Simulation summary

r2SCAN predicts that silver bismuthate in No. 167 has a width of the spectral range with hyperbolic behavior of 0.00 eV, a C*ab of 29, a lightness L* of 70, an a* (redness/greenness) of 0.00, a CIE b* of 29 and a solar absorptivity of a planar surface of 64 %.
HSE06+D3 gives ordered GeTe0.5Se0.5 in No. 166 an E_form of -0.13 eV per atom.